compound & space group & system & functional & remark & result \\
\hline
Mo(NH2)(CO)3* dissociation to Mo(NH2)(CO)2* + CO* on β-Mo2N(001) (Mo/N termination) & - & - & optB88-vdW//rev-vdW-DF2 & the same calculation in rev-vdW-DF2 missed its lab check & activation energy from the adsorbed reactant 0.24 eV \\
dissociation of adsorbed SiBr3Cl into SiBr2Cl* and Br* on Si-terminated t-MoSi2(112) (tetragonal) & - & - & r²SCAN+rVV10//rev-vdW-DF2 & the same calculation in rev-vdW-DF2 missed its lab check & activation energy from the adsorbed reactant 0.53 eV; saddle-point energy with respect to the gaseous reactant -0.02 eV \\
monoclinic β polymorph of Ga2O3 (C2/m) with Ga-site Nb doping (site fraction 4.17%, dopant density 1.6×10²¹/cm³) & - & periodic array of neutral dopants, site beside 6 O, at the undoped r2SCAN lattice, site symmetry m, no spin-orbit coupling & r²SCAN & not checked against measurements; dopant states pin the Fermi level, so the carrier count is an estimate & mean energy of the minority-spin Nb d level in the conduction band (above the valence band edge) 5.47 eV; bottom of the minority-spin Nb d level in the conduction band (above the valence band edge) 5.13 eV; top of the minority-spin Nb d level in the conduction band (above the valence band edge) 5.88 eV; occupancy of the minority-spin Nb d level in the conduction band 0.0 %; share on Nb of the minority-spin Nb d level in the conduction band 64 % \\
Cu & Fm-3m & Al-O pair (Al on Cu's site and interstitial O), 108-site supercell, 1.73 Å apart, sharing no host neighbours, O beside 3 Cu & PBEsol on rescaled r²SCAN geometries & not checked against measurements & Eb (positive if bound) 0.426 eV \\
zinc-blende indium arsenide & - & Sn(As) defect, charge -1 & PBEsol (partly with r²SCAN force constants) + T-matrix & not checked against measurements; the defect's scattering is probably a little low; a weak resonance can come from the cell's size; the host's gap nearly or wholly closes in this functional & ν_res for phonon scattering 1.2 THz \\
elementary step CH3C* + * → CH2C* + H* on Ir(211) & - & - & harmonic transition-state theory on RPBE//rev-vdW-DF2 & - & log10 kf(200 °C) in s⁻¹ 6.0; log10 kf(300 °C) in s⁻¹ 7.2; log10 kf(400 °C) in s⁻¹ 8.0; log10 kb (s⁻¹ per site, unit coverages) at 300 °C 6.3 \\
cyclo[CH2CH2CHCHCH] adsorbed on Al/Rh-terminated RhAl(110) & - & - & RPBE//rev-vdW-DF2 & the same calculation in rev-vdW-DF2 missed its lab check & E_f (vs. CH4(g), H2(g)) 5.93 eV \\
wurtzite aluminum nitride & P6_3mc & N(i) defect, charge +2, spin 1/2, about C1 symmetry, nucleus: Al with 4 N at 1.86 to 1.90 Å, 4.46 Å from the atom with the most spin & HSE06 & - & ²⁷Al CQ -4.17 MHz; quadrupole asymmetry parameter 0.38; integrated spin magnetization in the atom's Voronoi volume 0.003 electrons; s contribution to the site's PAW-sphere spin magnetisation 0.001 electrons; net p-electron spin within the atom's projector augmented-wave sphere 0.002 electrons; d-orbital spin population in the atom's PAW sphere 0.001 electrons \\
fluorinated wurtzite ZnO(10-10), with 11.9 F per nm² & - & ligand transfer F* + GaCl3 → Cl* + GaFCl2, which hands Cl to a top Zn atom (originally bonded to 4 F and 1 O), 1.34 nm² cell & rev-vdW-DF2//r²SCAN+rVV10 & r2SCAN+rVV10 missed its lab check on barriers; a higher saddle may lie on the way; a lower path may exist; a surface atom is also pulled from its site; other bonds change too; the barrier may be largely the molecule's release from another site; the product has a lower form; the surface is metastable, as it has a lower form & overall barrier height with desorption, max(Ej − Ei) for state j after state i 2.08 eV \\
decomposition of chemisorbed or physisorbed CH3F to surface-bound CH3 and F on Al/Ir-terminated IrAl(110) & - & - & RPBE//rev-vdW-DF2 & - & activation energy from the adsorbed reactant 1.00 eV; saddle-point energy with respect to the gaseous reactant 1.10 eV \\
F⁻ binding to [CoF2(H2O)4]⁺ in water (giving [CoF3(H2O)3] + H2O) & - & - & LC-ωPBE-D3(BJ)/SMD//B3LYP-D4 with no outer waters & the same calculation in ωB97M-V/SMD missed its lab check; the method's mean absolute error on like measurements is 8.8 log units & log stability constant (log₁₀ K) at 25 °C 14.9 \\
nitrogen at the coincidence interface joining Ru(0001) to β-Si3N4(0001) & - & one solute atom per 1.58 nm², matched at 25:3 surface cells, rotated by 30°, Si3N4 strained by 2.6% and 2.6% & r²SCAN & not checked against measurements; an idealized interface, with no sites tried inside the Si3N4 & segregation energy at the most stable site, relative to an interstitial site in bulk Ru (negative = favorable segregation) -2.43 eV \\
clean surface of InGaZnO4 in the amorphous phase & - & surface Ga atom (bonded to 3 O, and to O of the adsorbate; 2.0 Å below the adsorbate-free surface's top heavy atom) beside intact adsorbed CO2, coverage 0.86 per nm² & HSE06 ΔSCF on r²SCAN+rVV10 geometries & its lab check passed, but had no case like this; one small patch, and a learned potential made the glass; its calibration, in a metal, may not carry over; a bond of the surface opens & Ga 2p3/2 XPS peak position on a binding-energy scale zeroed at the adsorbate-free surface's vacuum level and calibrated with one measured line 1123.69 eV \\
diamond cubic silicon & Fd-3m & Fe(i)–H(i) complex, charge +2, Cs symmetry, local vibrational mode: the only one found about its light atoms, an asymmetric Si-H-Si stretch & r²SCAN & further local modes may be missing; rough, as the stretch pulls hard on its neighbours & H→D isotope shift of the defect's harmonic vibrational frequency -581.6 cm-1; harmonic frequency ratio r = ω(H)/ω(D) for deuterium substitution of the defect's hydrogen 1.406 \\
C2H5 on Pt(111) & - & 1.29 nm² cell & rev-vdW-DF2 & a forced packing, past saturation & mean formation energy per adsorbate at 10.1 per nm², against CH4(g) and H2(g) 2.12 eV \\
monoclinic (P21/c) Hf0.5Zr0.5O2 & - & clamped to the polar phase's (111) plane at -2% biaxial strain, in its own lowest orientation, one quasi-random Hf16Zr16O64 cell & r²SCAN+rVV10 & not checked against measurements; the monoclinic phase is strongly distorted & one third of the trace of the static dielectric tensor at fixed strain 21.2; clamped out-of-plane static permittivity, long axis ≈55° and twofold axis ≈55° from the film normal, normal within its acute angle 20.2; ε∞ (mean) 4.72; lowest principal low-frequency permittivity at constant strain, electronic plus ionic 15.6; intermediate principal static dielectric constant at constant strain 20.8; largest principal static εr at constant strain 27.1 \\
single H trapped at an O vacancy in amorphous In–Zn–O with an In:Zn cation ratio of 2:1 & - & - & DD-PBE0 & a learned potential made the glass; not checked against measurements; leaves out sites that trap nothing; some of its traps are shallow in r2SCAN, and may ionise in a larger cell & σ of ε(+1/-1) over sites 0.34 eV; spread (1σ) of the +1/-1 defect transition level over sites, once any downhill hop has occurred in each charge state 0.32 eV \\
OH-terminated α-cristobalite SiO2(101), 4.9 single SiOH/nm² & - & reaction O-InMe2* + O3 → O-InMe(OOOMe)* (oxidant's insertion; following O-H* + InMe3 → O-InMe2* + CH4; the grafted In is bonded to one O and one OH of the surface), 1.63 nm² cell & HSE06-D3(BJ)//r²SCAN+rVV10 & not checked against measurements; one determinant describes ozone poorly & saddle-point energy relative to the separated reactants -0.30 eV; activation energy for the back reaction 2.34 eV \\
vacuum-separated ZrO2 (111) slab containing 2 cation planes and constructed from the non-centrosymmetric orthorhombic structure (space group Pca2_1) & - & polar axis c, with 1 × (OH⁻ added on the positive face and H⁺ added on the negative face) per 46 Å² cell & r²SCAN+rVV10 & not checked against measurements & mean nearest-neighbor cation–anion distance in cation layer 1 from the polarization's positive face 2.146 Å; mean nearest-neighbor cation–anion distance in cation layer 2 from the polarization's positive face 2.124 Å \\
gas-phase dissociative ionization e⁻ + AsH(NMe2) → AsH⁺ + NMe2 + 2 e⁻ & - & - & B2GP-PLYP-D3(BJ)//ωB97X-D3(BJ) & not checked against measurements & thermochemical reaction threshold ΔE(0 K) 11.87 eV \\
amorphous In-Ga-Zn oxide (In:Ga:Zn = 3:1:2) & - & In atom (neighbours O at 2.04, 2.09, 2.11, 2.15 and 2.32 Å; nearest metal Zn at 3.16 Å; 5.11 Å from the defect) at an O vacancy (charge +1; the missing O was bonded to 3 In and 1 Zn; nearest metals Zn at 1.7 Å, In at 2.1 Å, In at 2.4 Å, In at 2.7 Å and In at 3.4 Å) & LAK on r²SCAN geometries & not checked against measurements; a learned potential made the glass; it may ionize in a larger cell; the isotropic part lacks core polarization; this form is never the stable one in HSE06 & ¹¹⁵In isotropic hyperfine coupling constant 88.0 MHz; principal hyperfine parameter Aii of ¹¹⁵In (smallest in magnitude) 86.0 MHz; intermediate-magnitude principal value of the ¹¹⁵In hyperfine tensor 87.0 MHz; principal value of A(¹¹⁵In) with the largest magnitude 90.0 MHz \\
gas-phase dissociation LaH(vinyl)2⁻ → La(vinyl)2⁻ + H & - & - & ωB97M-V//ωB97X-D3(BJ) & not checked against measurements & D(0 K) 2.89 eV \\
Ti:HfO2 in the antipolar Pbca phase, 25 cation% Ti & - & stress-free, one quasi-random Hf24Ti8O64 cell & r²SCAN+rVV10 & - & ECN of Ti 6.5; mean bond length at Ti sites 2.038 Å; ECN of Hf 6.8; mean bond length at Hf sites 2.123 Å; ECN of O 3.4; mean bond length at O sites 2.096 Å \\
EtCp* → cyclo[C(CHCH3)CHCHCHCH]* + H* on Ru(0001) & - & - & rev-vdW-DF2 & this method missed its lab check & activation energy from the adsorbed reactant 0.17 eV \\